Simulation summary

C8H8Br4 in P21/c, monoclinic, P = 2 GPa
functional: HSE06+D3(BJ)
remark: doubtful
CBM effective mass: 1.86 m0

CaAgCl4 in I4/mcm, tetragonal
functional: r2SCAN
mean density of states in a window of roughly ±0.4 eV centred on EF: 0.367 states/eV per atom

C2Cl4N3P in Cmcm, orthorhombic, +0.75% equibiaxial strain in (010)
functional: LDA
volume: 17.9 Å³ per atom

NaGaPH in P63mc
functional: HSE06
calculated band-gap energy: 2.83 eV

V2MoSi5C8 in R3m
functional: BEEF-vdW
mean density of states in a window of roughly ±0.4 eV centred on EF: 0.386 states/eV per atom

Ti5Co in P4/mmm
functional: PBEsol
magnetic moment: 0.04 μB/atom

ordered CaAl1.5Ga2.5 in C222, orthorhombic
functional: PBEsol
E_f: -0.37 eV/atom

AuCuSe in Cmcm
functional: PBEsol
volume: 19.4 Å³ per atom

NbZr5N5 in C2/m, monoclinic
functional: PBEsol
mean density of states in a window of roughly ±0.4 eV centred on EF: 0.424 states/eV per atom

Pb7SnSe8 in Fm-3m, cubic, +1% equibiaxial strain in (001)
functional: HSE06
calculated band-gap energy: 0.43 eV

Au2CdSiS3Te in Cm
functional: HSE06
cell length a: 8.436 angstrom
b lattice parameter: 7.963 angstrom
lattice parameter c: 7.132 angstrom
mass per unit volume: 6.465 g cm⁻³
average nearest-neighbor distance: 2.301 angstrom
β (conventional cell): 125.6 deg

MoWIr6Ge8 in R3, rhombohedral, P = 12 GPa
functional: PBEsol
mean density of states in a window of roughly ±0.4 eV centred on EF: 0.538 states/eV per atom

TiMn2Al in P4/mmm, tetragonal
functional: MACE-MPA-0 (machine-learned potential)
volume: 13.2 Å³ per atom

Ba2LuRuO6 in Fm-3m, cubic
functional: B3LYP
calculated band-gap energy: 2.22 eV

Ti6IrBi in Pm-3, cubic
functional: vdW-DF-C09
lowest zone-center optical phonon frequency (negative if imaginary): 96.21 1/cm

C8H6I4 in P-1, triclinic, P = 6 GPa
functional: DD-r²SCANH
calculated minimum vertical band gap: 3.500 eV

Ta2MnOs in P4/mmm
functional: PBEsol
E_f: -0.28 eV/atom

Mo2Ag3Co3 in Amm2, orthorhombic, lattice fixed to that of Mo2Ru3Co3
functional: PBEsol
mean density of states in a window of roughly ±0.2 eV centred on EF: 1.075 states/eV per atom

EuSrTi2O6 in I-42m, tetragonal, +1.5% equibiaxial strain in (001)
functional: LDA
mean density of states in a window of roughly ±0.2 eV centred on EF: 1.038 states/eV per atom
spin polarization near the Fermi level: 87.54 %
max. atomic spin moment ms: 6.531 μB

Sc5Co4Pd in P4/mmm, tetragonal, -3% equibiaxial strain in (001)
functional: N12
volume: 14.6 Å³ per atom

CrP in I41md, on the lattice of VP
functional: revTPSS
remark: doubtful
spin polarization near the Fermi level: 16.02 %

LaLi2Au3 in P4/mmm
functional: HSE06
mean density of states in a window of roughly ±0.2 eV centred on EF: 0.388 states/eV per atom

MoIr3Co2 in P-6m2, hexagonal
functional: r2SCAN
calculated band-gap energy: 0.00 eV

Mn3Co2 in C2/c
functional: PBEsol
remark: without LO-TO splitting
top zone-centre optical mode: 318 1/cm